Calculated properties

crystal & system & method & remark & result \\
\hline
gas-phase ligand-exchange reaction BCl$_3$ + AlH(CH$_3$)$_2$ → BHCl$_2$ + Al(CH$_3$)$_2$Cl & - & r2SCAN-D4//ωB97X-D3(BJ) & not checked against measurements & singlet TS enthalpy at 298 K with respect to the isolated reactants (step 2 of 2) -115.9 kJ/mol \\
the gas-phase ligand exchange Ir(EtCp)(chd) + AlH3 → IrH(chd) + AlH2(EtCp) & chd: 1,3-cyclohexadiene & r2SCAN-D4//ωB97X-D3(BJ) & not checked against measurements & singlet TS enthalpy at 298 K with respect to the isolated reactants (step 1 of 2) 21.2 kJ/mol \\
the gas-phase ligand exchange IrF6 + BH3 → IrHF5 + BH2F & - & PBE0-D3(BJ)//ωB97X-D3(BJ) & not checked against measurements; DFT didn't confirm the whole path; strong spin-orbit coupling is left out & transition-state enthalpy at 298 K (relative to the separated reactants, quartet path, step 2 of 2) -30.7 kJ/mol \\
gas-phase silylation Ir(acac)(CO)2 + SiH4 → Ir(SiH3)(CO)2 + Hacac & Hacac: acetylacetone (enol), acac: acetylacetonate & r2SCAN-D4//ωB97X-D3(BJ) & not checked against measurements & singlet TS enthalpy at 298 K with respect to the isolated reactants (step 2 of 2) 100.6 kJ/mol \\
gas-phase oxidative-addition pathway from RhCl(CO)$_2$ + H$_2$ to RhH$_2$Cl(CO)$_2$ & - & ωB97M-V//ωB97X-D3(BJ) & this method missed its lab check on activation energies & singlet TS enthalpy at 298 K with respect to the isolated reactants (step 2 of 2) -41.3 kJ/mol \\
gas-phase ligand exchange Ru(C2H5)Cp(CO)2 + Al(CH3)3 → Ru(CH3)Cp(CO)2 + Al(C2H5)(CH3)2 & - & PW6B95-D3(BJ)//ωB97X-D3(BJ) & not checked against measurements; a lower saddle may exist & singlet TS enthalpy at 298 K with respect to the isolated reactants (step 2 of 2) 119.0 kJ/mol \\
the gas-phase oxidative addition RhCl(CO) + SiH2Cl2 → RhH(SiHCl2)Cl(CO) & - & r2SCAN-D4//ωB97X-D3(BJ) & the same calculation in ωB97M-V missed its lab check on activation energies; a lower saddle may exist & enthalpy of the activated complex at 298 K relative to the separated-reactant asymptote (triplet route, elementary step 2 of 2) -2.5 kJ/mol \\
gas-phase ligand exchange Pt(CH3)3Cp + AlH3 → PtH(CH3)3 + AlH2Cp & - & PW6B95-D3(BJ)//ωB97X-D3(BJ) & not checked against measurements; one step's saddle wasn't found in DFT & singlet TS enthalpy at 298 K with respect to the isolated reactants (step 1 of 2) -3.6 kJ/mol \\
gas-phase ligand exchange Cu(P(CH3)3)(acac) + AlH3 → CuH(P(CH3)3) + AlH2(acac) & acac: acetylacetonate & r2SCAN-D4//ωB97X-D3(BJ) & not checked against measurements & singlet TS enthalpy at 298 K with respect to the isolated reactants (step 2 of 2) -167.8 kJ/mol \\
gas-phase silylation Pt(CH3)2(cod) + SiH4 → Pt(SiH3)(CH3)(cod) + CH4 & cod: 1,5-cyclooctadiene & r2SCAN-D4//ωB97X-D3(BJ) & not checked against measurements & singlet TS enthalpy at 298 K with respect to the isolated reactants (step 2 of 2) 68.5 kJ/mol \\
bimolecular gas-phase insertion step SiF$_2$ + MoO$_2$Br$_2$ → MoO$_2$(SiBrF$_2$)Br & - & PBE0-D3(BJ)//ωB97X-D3(BJ) & the same calculation in ωB97M-V missed its lab check on activation energies; a lower saddle may exist; part of the path wasn't followed, so the barrier may be higher & H(TS) − ΣH(isolated reactants) at 298 K for the singlet path -2.6 kJ/mol \\
gas-phase ligand-exchange reaction HfI$_4$ + Al(CH$_3$)$_3$ → Hf(CH$_3$)I$_3$ + Al(CH$_3$)$_2$I & - & r2SCAN-D4//ωB97X-D3(BJ) & not checked against measurements; a lower saddle may exist; one step's saddle wasn't found in DFT & singlet TS enthalpy at 298 K with respect to the isolated reactants (step 2 of 2) 13.9 kJ/mol \\
formation of RhH$_2$(acac) from Rh(acac) and H$_2$ via gas-phase oxidative addition & acac: acetylacetonate & PBE0-D3(BJ)//ωB97X-D3(BJ) & the same calculation in ωB97M-V missed its lab check on activation energies; a ground state's spin is unsure; a lower saddle may exist & singlet TS enthalpy at 298 K with respect to the isolated reactants (step 2 of 2) -66.1 kJ/mol \\
gas-phase silylation Rh(hfac)(CO)2 + Si2H6 → Rh(SiH3)(CO)2 + SiH3OC(CF3)(CHC(CF3)(O)) & hfac: hexafluoroacetylacetonate & PW6B95-D3(BJ)//ωB97X-D3(BJ) & not checked against measurements & singlet TS enthalpy at 298 K with respect to the isolated reactants (step 1 of 2) 66.6 kJ/mol \\
the gas-phase ligand exchange WOF4 + BH3 → WH(O)F3 + BH2F & - & PBE0-D3(BJ)//ωB97X-D3(BJ) & not checked against measurements & singlet TS enthalpy at 298 K with respect to the isolated reactants (step 2 of 2) -30.7 kJ/mol \\
gas-phase ligand-exchange reaction WF$_6$ + Al(CH$_3$)$_2$Cl → WClF$_5$ + Al(CH$_3$)$_2$F & - & r2SCAN-D4//ωB97X-D3(BJ) (ωB97X-V for some structures) & not checked against measurements & singlet TS enthalpy at 298 K with respect to the isolated reactants (step 2 of 2) 23.7 kJ/mol \\
the gas-phase addition MoOF4 + BH3 → MoH(BH2O)F4 & - & PW6B95-D3(BJ)//ωB97X-D3(BJ) & not checked against measurements & singlet TS enthalpy at 298 K with respect to the isolated reactants (step 2 of 2) 20.5 kJ/mol \\
bimolecular gas-phase insertion step SiH$_2$ + RhH(CO)$_4$ → Rh(SiH$_3$)(CO)$_4$ & - & CCSD(T)//ωB97X-D3(BJ) & the same calculation in ωB97M-V missed its lab check on activation energies; a lower saddle may exist; its basis overbinds saddles with such heavy atoms, so the barrier is probably too low & singlet TS enthalpy at 298 K with respect to the isolated reactants (step 1 of 2) -38.4 kJ/mol \\
homogeneous gas reaction MoO$_2$I$_2$ + HCHO → Mo(HCOO)(OH)I$_2$ (addition route) & - & PW6B95-D3(BJ)//ωB97X-D3(BJ) & not checked against measurements & singlet TS enthalpy at 298 K with respect to the isolated reactants (step 2 of 2) 193.9 kJ/mol \\
gas-phase ligand exchange BCl3 + Al(N(CH3)2)3 → BCl2N(CH3)2 + Al(N(CH3)2)2Cl & - & PBE0-D3(BJ)//ωB97X-D3(BJ) & not checked against measurements & singlet TS enthalpy at 298 K with respect to the isolated reactants (step 2 of 2) -173.4 kJ/mol \\
gas-phase ligand exchange WH2Cp2 + AlH3 → WH3Cp + AlH2Cp & - & PW6B95-D3(BJ)//ωB97X-D3(BJ) & not checked against measurements; strong spin-orbit coupling is left out & enthalpy of the activated complex at 298 K relative to the separated-reactant asymptote (triplet route, elementary step 1 of 2) 86.4 kJ/mol \\
gas-phase ligand exchange Rh(CH2CHCHCH2)Cp + AlCl3 → Rh(CH2CHCHCH2)Cl + AlCpCl2 & - & PBE0-D3(BJ)//ωB97X-D3(BJ) & not checked against measurements & singlet TS enthalpy at 298 K with respect to the isolated reactants (step 1 of 2) -14.6 kJ/mol \\
protolysis reaction PtCl2(CO)2(g) + CH3CH(CH3)OH(g) → Pt(CH3CH(CH3)O)Cl(CO)2(g) + HCl(g) & - & PBE0-D3(BJ)//ωB97X-D3(BJ) & the same calculation in ωB97M-V missed its lab check on activation energies & singlet TS enthalpy at 298 K with respect to the isolated reactants (step 1 of 2) 90.3 kJ/mol \\
gas-phase ligand exchange Ir(acac)(CO)2 + Si2H6 → IrH(CO)2 + CH3C(O)CHC(CH3)OSiH2SiH3 & acac: acetylacetonate & PBE0-D3(BJ)//ωB97X-D3(BJ) & not checked against measurements & singlet TS enthalpy at 298 K with respect to the isolated reactants (step 2 of 2) 92.0 kJ/mol \\